{"formula": "AsCo4Sb3", "sg": "Pmm2, No. 25", "case": "Ga-on-Sb substitution (GaSb) (site 2 of 3), 1/12 substitution", "xc": "HSE06 hybrid DFT", "density of states within about 0.4 eV of the Fermi level [states/eV per atom]": 0.449}
{"formula": "MgO8Zn7", "sg": "R3m, No. 160", "case": "Co-on-Zn substitution (CoZn) (site 4 of 7), 1/21 substitution", "xc": "DFT (PBEsol)", "remark": "doubtful: the moment doesn't fit the electron count, so bands are partly filled on this k-mesh", "calculated widest gap near the Fermi level [eV]": 0.302, "calculated gap between filled and empty levels [eV]": 0.000}
{"formula": "Ga4As3Sb", "sg": "I-42m", "case": "neutral Sb interstitial, 32-atom cell", "xc": "r2SCAN+D3(BJ)", "calculated gap between filled and empty levels [eV]": 0.000}
{"formula": "Fr2PtI6", "case": "(111) film, about 13 Å thick (on the ordered crystal's own axes)", "xc": "HSE12", "calculated band gap [eV]": 1.83}
{"formula": "HfZr3NbN5", "sg": "Imm2", "xc": "DFT-LDA", "remark": "doubtful: it includes the strain energy of another functional's geometry", "formation energy [eV/atom]": -2.02}
{"formula": "ClHOTh", "sg": "R-3m, No. 166", "case": "2D sheet, number of layers: 2", "xc": "DFT-LDA", "calculated band gap [eV]": 3.73}
{"formula": "Nb2SnTi", "sg": "P42/mmc, No. 131", "xc": "MS1", "remark": "doubtful: the average over energy may be far from the value at the Fermi level itself, and can even change the other way", "density of states within about 0.4 eV of the Fermi level [states/eV per atom]": 1.177}
{"formula": "BaIn4Bi2", "sg": "P42/mnm", "case": "(001) surface, 8.0 Å film", "xc": "v2-sregTM", "density of states within about 0.2 eV of the Fermi level [states/eV per atom]": 0.392}
{"formula": "Cu4La3Ru2(001) surface", "sg": "C2/m, No. 12", "case": "d_slab = 8.0 Å", "xc": "DFT (PBEsol)", "surface energy [J/m2]": 1.09}
{"formula": "PtAs", "sg": "P63/mmc", "case": "(10-10) surface, 13.4 Å film", "xc": "HSE06 hybrid DFT", "density of states within about 0.2 eV of the Fermi level [states/eV per atom]": 0.400}
{"formula": "Ga4S3Se5Zn2", "sg": "Pm, No. 6", "xc": "PET-MAD-S 1.6 (machine-learned potential)", "remark": "doubtful: it includes the strain energy of another functional's geometry", "energy of mixing from ZnGa2Se4 and ZnGa2S4 in the R3m structure [meV/atom]": 3.276}
{"formula": "Ba2Cu4SnGe3", "sg": "C222", "case": "Sb substituting for Ge (4-fold site), 1 in 9", "xc": "DFT (PBEsol)", "substitution energy [eV]": -0.26}
{"formula": "BeHgS2(110) surface", "sg": "I-42d, No. 122", "case": "d_slab = 3.8 Å", "xc": "DFT (PBEsol)", "ionization energy [eV]": 6.43}
{"formula": "Al3OsU2", "sg": "P63/mmc, No. 194", "xc": "mBEEF", "remark": "doubtful", "formation energy [eV/atom]": -0.16}
{"formula": "RhTa5", "sg": "Cmmm, No. 65", "xc": "DFT (PBEsol)", "volume [Å³/atom]": 16.9}
{"formula": "copper(II) sulfate (CuSO4)", "sg": "P21/m, No. 11", "case": "2D sheet, number of layers: 2", "xc": "r2SCAN+D3(BJ)", "remark": "not the ground state", "net magnetic moment [μB/atom]": 0.17}
{"formula": "Ga2InO6Sc", "sg": "Cm, No. 8", "case": "neutral vacancy on the O sublattice (VO) (next to 1 Ga), supercell of 30 atoms", "xc": "HSE06 hybrid DFT", "calculated widest gap near the Fermi level [eV]": 1.977, "calculated gap between filled and empty levels [eV]": 1.977}
{"formula": "MoPd6Zn", "sg": "P4/mmm, No. 123", "case": "neutral antisite Mo on the Zn sublattice (MoZn), 32-atom cell, μi = μi(pure element)", "xc": "r2SCAN meta-GGA", "formation energy [eV]": 2.45}
{"formula": "Ge3Sn", "sg": "P2/m, No. 10", "xc": "r2SCAN meta-GGA", "formation energy [eV/atom]": 0.07}
{"formula": "GeLa2Pt4Si3", "sg": "P-4m2, No. 115", "case": "neutral antisite La on the Pt sublattice (LaPt) (site 1 of 3), supercell of 30 atoms", "xc": "r2SCAN meta-GGA", "density of states within about 0.4 eV of the Fermi level [states/eV per atom]": 0.427}
{"formula": "Al5Ga3N4P4", "sg": "Pm, No. 6", "xc": "optB86b-vdW", "calculated gap between filled and empty levels [eV]": 0.000}
{"formula": "CdCsPbRb", "sg": "Ama2, No. 40", "xc": "EV93", "mean electron effective mass [m_e]": 0.18}
{"formula": "As3MnRh6Si", "sg": "P-6m2, No. 187", "xc": "PBEsol+DMFT", "largest lasting moment of a d shell in the paramagnet [μB]": 3.984, "largest instantaneous moment of a d shell [μB]": 4.055}
{"formula": "BaMg2Si2(100) surface", "sg": "I4/mmm, No. 139", "case": "d_slab = 11.5 Å", "xc": "HSE06 hybrid DFT", "remark": "doubtful", "density of states within about 0.2 eV of the Fermi level [states/eV per atom]": 0.237}
{"formula": "F6FeY(001) surface", "sg": "Fm-3m, No. 225", "case": "d_slab = 12.3 Å", "xc": "HISS", "ionization energy [eV]": 10.45}
{"formula": "AgNTi2Zr", "sg": "P4/mmm, No. 123", "xc": "r2SCAN+D3(BJ)-ATM", "density of states within about 0.4 eV of the Fermi level [states/eV per atom]": 0.736}
{"formula": "Ag3AuIn", "sg": "R3m, No. 160", "case": "Zn-on-In substitution (ZnIn), 1/7 substitution", "xc": "BEEF-vdW", "remark": "doubtful: it includes the strain energy of another functional's geometry", "substitution energy [eV]": -0.22}
{"formula": "Ag9Cu", "sg": "P4/m, No. 83", "xc": "r2SCAN meta-GGA", "calculated band gap [eV]": 0.00}
{"formula": "Mg4O12Ti3Zr", "sg": "P-1, No. 2", "xc": "r2SCAN meta-GGA", "remark": "doubtful", "mean electron effective mass [m_e]": 1.04}
{"formula": "Ni3Pt3Ti2", "sg": "Pmmm, No. 47", "case": "Hf-on-Ti substitution (HfTi), 1/8 substitution", "xc": "r2SCAN meta-GGA", "density of states within about 0.4 eV of the Fermi level [states/eV per atom]": 0.492}
{"formula": "CdLi2O4Si", "sg": "Pmn21, No. 31", "case": "B-on-Si substitution (BSi), 1/4 substitution", "xc": "mBJ", "net spin moment of the cell [μB]": 1, "largest spin moment on one atom [μB]": 0.638}
{"formula": "AlCu4Ti2W(010) surface", "sg": "P21/m, No. 11", "case": "d_slab = 8.3 Å", "xc": "HSE06 hybrid DFT", "calculated band gap [eV]": 0.00}